[PBEsol on rescaled r2SCAN geometries] NbAl3 in I4/mmm, S trapped at a vacancy of Al, the lowest of the inequivalent Al sites, S next to 4 Nb and 8 Al (remark: not checked against measurements): vacancy trapping energy of interstitial sulfur neglecting zero-point energy (positive when trapping is favorable) = 4.27 eV, zero-point-corrected vacancy binding energy E_bind of interstitial S (ZPE from r2SCAN, positive when binding is favorable) = 4.31 eV
[r2SCAN+rVV10 on rescaled r2SCAN geometries] Rh-Al compound RhAl in Pm-3m, S trapped at a vacancy of Rh, S adjacent to 8 Al and 5 Rh (remark: not checked against measurements; the small cell strains the interstitial, raising its energy): vacancy trapping energy of interstitial sulfur neglecting zero-point energy (positive when trapping is favorable) = 3.78 eV, zero-point-corrected vacancy binding energy E_bind of interstitial S (ZPE from r2SCAN, positive when binding is favorable) = 3.83 eV